Computed values

crystal & symmetry & system & experimental value & method & result \\
\hline
BiAuTe & C2/m & (100) surface & - & the study of adsorption in HSE06 (starting from r2SCAN+rVV10's structures) & hybrid-DFT (HSE06) adsorption energy for *H 0.35 eV \\
hcp Sc & - & (0001) face & - & r2SCAN+rVV10 & surface energy γ 1.42 J/m2 \\
ScOsP & R3 & elements: metals & - & DFT-r2SCAN & minimum anti-site pair energy 3.32 eV \\
FeAl3Si2 & Pbcn & (001) surface, no spin & - & DFT-r2SCAN & surface energy γ 1.43 J/m2 \\
Gd3Ni2Ga9 & Immm & (011) face & - & DFT-r2SCAN & surface energy γ 1.15 J/m2 \\
MnPd2 & Cmmm & (131) surface & - & DFT-r2SCAN & vacuum work function 4.64 eV \\
Nd2N & R-3m & - & - & r2SCAN+rVV10 & volume 24.1 A^3/atom \\
Re2Al & I4/mmm & - & - & r2SCAN+rVV10 & D_calc 15.68 g/cm³; decomposition energy (negative if stable) -62 meV per atom; cohesive energy Ec 6.87 eV atom⁻¹; electronic density of states at the Fermi level N(EF) 0.45 per eV per atom \\
β-Ga2O3 & C2/m & no spin & Ga2O3 (beta, C2/m): density = 5.88 g/cm³ & r2SCAN+U & D_calc 5.93 g/cm³ \\
CaAl2C2 & P-3m1 & - & - & DFT-r2SCAN & magnetic moment 0.00 μB/atom \\
A-type La2O3 & - & - & formation enthalpy = -428.7 kcal/mol (hexagonal, 298.15 K) & r2SCAN+rVV10 & E_f -3.74 eV atom⁻¹ \\
brownmillerite-type Ca2MnGaO5 & Ima2 & (010) face & - & DFT-r2SCAN & E_vac − E_VBM 4.75 eV \\
K3BiTe3 & P2_13 & - & - & DD-r2SCANH with spin-orbit coupling & DD-r²SCANH direct–fundamental gap difference Eg,dir − Eg 0.08 eV \\
CoIr5 & Cmmm & - & - & DFT-r2SCAN & bulk elastic modulus 337 GPa \\
KNaPrNbO5 & P4/nmm & - & - & DFT-r2SCAN & bulk elastic modulus 82 GPa \\
FePd4 & I4/m & - & - & DFT-r2SCAN & volume 14.5 A^3/atom \\